First-principles data

ordered Cd$_{0.4}$Zn$_{0.6}$S$_{0.2}$Se$_{0.8}$ (1 0 0) surface (C2), 13.7 Å thick film
functional: HISS
remark: doubtful: it includes the strain energy of another functional's geometry
surface energy γ: 0.78 J/m^2

Na2LiRhH6 (Fm-3m), (110) surface, 7.6 Å film
functional: WC
remark: doubtful: it includes the strain energy of another functional's geometry
surface energy γ: 0.65 J/m^2

dilanthanum triselenide (La$_2$Se$_3$) (R$\bar{3}$c), (0001)-oriented surface, 13.0 Å thick film
functional: r2SCAN
surface energy γ: 0.30 J/m^2

Ti3Sb (I4/mcm), (101) surface, 9.3 Å film
functional: HSE03
remark: doubtful: it includes the strain energy of another functional's geometry
surface energy γ: 1.56 J/m^2

TiSiC$_2$ (1 0 0) surface (P$\bar{4}$m2), 7.9 Å thick film
functional: r2SCAN
surface energy γ: 2.15 J/m^2

Pd$_7$Nb (1 0 0) surface (I4/mmm), 7.8 Å thick film
functional: r2SCAN
surface energy γ: 1.89 J/m^2

Al$_4$Rh$_5$Zr (1 1 0) surface (P4/mmm), 8.4 Å thick film
functional: HSE06
remark: doubtful: it includes the strain energy of another functional's geometry
surface energy γ: 2.16 J/m^2

Ni$_8$Nb (1 0 0) surface (I4/mmm), 7.5 Å thick film
functional: PBEsol
surface energy γ: 2.78 J/m^2

GaLa$_3$O (1 1 0) surface (C2/m), 12.4 Å thick film
functional: MACE-MPA-0 (machine-learned potential)
surface energy γ: 0.74 J/m^2

Ag$_2$Au (1 0 0) surface (Immm), 5.7 Å thick film
functional: r2SCAN
surface energy γ: 1.08 J/m^2

Ga$_2$AuMgBa (1 0 0) surface (Imm2), 11.1 Å thick film
functional: PET-MAD-S 1.6 (machine-learned potential)
surface energy γ: 0.92 J/m^2

LaAgPb (P63mc), (11-20) surface, 4.9 Å film
functional: PBEsol
surface energy γ: 1.01 J/m^2

Sn$_4$RhLa$_2$ (0 1 0) surface (Amm2), 9.2 Å thick film
functional: r2SCAN
surface energy γ: 1.00 J/m^2

TiCu3 (P63/mmc), (10-10) surface, 9.2 Å film
functional: EAM (force field)
surface energy γ: 1.70 J/m^2

MgSrSi (1 0 0) surface (Pnma), 3.9 Å thick film
functional: CHGNet 0.3.0+D3(BJ) (machine-learned potential)
surface energy γ: 0.75 J/m^2

Pd$_2$LaMg (11$\bar{2}$0) surface (R$\bar{3}$m), 9.0 Å thick film
functional: r2SCAN
surface energy γ: 1.13 J/m^2

SrRuFeO6 (P312), (11-20) surface, 10.1 Å film
functional: r2SCAN+rVV10
surface energy γ: 0.87 J/m^2

Bi$_2$CuU (1 0 0) surface (P4/nmm), 6.8 Å thick film
functional: HISS
remark: not the ground state; doubtful: it includes the strain energy of another functional's geometry
surface energy γ: 0.53 J/m^2

Bi$_3$Y$_6$TeSe$_2$ (0 1 0) surface (C2/m), 19.2 Å thick film
functional: r2SCAN
surface energy γ: 0.97 J/m^2

BiAgSr$_2$ (1 1 0) surface (Fm$\bar{3}$m), 14.0 Å thick film
functional: r2SCAN+D4
surface energy γ: 0.59 J/m^2

ZnRhSr (1 1 0) surface (Pnma), 7.7 Å thick film
functional: optB88-vdW
remark: doubtful: it includes the strain energy of another functional's geometry
surface energy γ: 1.07 J/m^2

MgCdZnSe3 (P63mc), (10-10) surface, 3.6 Å film
functional: GAM
remark: doubtful: it includes the strain energy of another functional's geometry
surface energy γ: 0.20 J/m^2

ScGa (Cmcm), (100) surface, 11.9 Å film
functional: r2SCAN+SOC
surface energy γ: 1.65 J/m^2

LaCoPdP2 (P4/nmm), (110) surface, 6.2 Å film
functional: HSE06
remark: doubtful: it includes the strain energy of another functional's geometry
surface energy γ: 1.38 J/m^2

AcCsTe$_2$ (11$\bar{2}$0) surface (R$\bar{3}$m), 9.7 Å thick film
functional: MS-PBEl
remark: doubtful: it includes the strain energy of another functional's geometry
surface energy γ: 0.35 J/m^2

La3Rh2In3 (C2/m), (010) surface, 11.9 Å film
functional: HSE06
remark: doubtful: it includes the strain energy of another functional's geometry
surface energy γ: 1.17 J/m^2

PdSrSb (1 0 0) surface (I4$_1$md), 9.0 Å thick film
functional: PBEsol
surface energy γ: 0.93 J/m^2

Zn$_2$HgS$_3$ (1 1 0) surface (P2$_1$), 11.4 Å thick film
functional: r2SCAN
surface energy γ: 0.36 J/m^2

RhBaB (1 0 1) surface (P4/nmm), 10.8 Å thick film
functional: r2SCAN
surface energy γ: 0.91 J/m^2

Bi$_2$PtNi (11$\bar{2}$0) surface (P$\bar{3}$m1), 6.4 Å thick film
functional: HSE06
remark: doubtful: it includes the strain energy of another functional's geometry
surface energy γ: 0.80 J/m^2

ordered Cd$_{0.4}$Zn$_{0.6}$Se (1 0 0) surface (I$\bar{4}$m2), 6.1 Å thick film
functional: PBEsol
surface energy γ: 0.41 J/m^2

AlNbZrC (11$\bar{2}$0) surface (P$\bar{6}$m2), 7.9 Å thick film
functional: r2SCAN+rVV10
surface energy γ: 2.52 J/m^2